{"formula": "BH2F* → BHF* + H* on Rh(211)", "xc": "rev-vdW-DF2", "remark": "this method missed its lab check; further bonds break past the saddle; the top lies below the separated reactants or products", "barrier height from the adsorbed reactant to the transition state [eV]": 0.03, "transition-state energy relative to the gas-phase reactant [eV]": -2.05}
{"formula": "wurtzite-structure AlN with 8.33% of its cation sites occupied by Dy", "case": "unstressed, one Al44Dy4N48 SQS, uniform polarity inversion across the flat-layer hexagonal state", "xc": "DFT-PBEsol", "remark": "the same calculation in r2SCAN+rVV10 missed its lab check; real films switch at far lower fields", "intrinsic E_c from the steepest slope of the path (forward) [MV/cm]": 24.5, "homogeneous-switching coercive field from the path's steepest slope, backward [MV/cm]": 24.8}
{"formula": "Ge", "case": "substitutional Ni atom, spin-polarized, total moment 1 μB at charge state -1 and 2 μB at charge state -2", "xc": "DFT-HSE06", "remark": "the spin is unsure", "transition level ε(-/2-) measured from the VBM [eV]": 0.37, "transition level ε(-/2-) measured down from the CBM [eV]": 0.42, "experimental value": "Ge (Fd-3m): defect level above the valence band = 0.44 eV (for Ni, acceptor, second ionization level (E2)), defect level below the conduction band = 0.3 eV (for Ni, double acceptor, doubly charged A2-, resistivity)"}
{"formula": "the gas-phase ion-pair formation e⁻ + NbF4 → NbF3⁺ + F⁻ + e⁻", "xc": "B2GP-PLYP-D3(BJ)//ωB97X-D3(BJ)", "remark": "not checked against measurements", "thermochemical reaction threshold ΔE(0 K) [eV]": 10.64}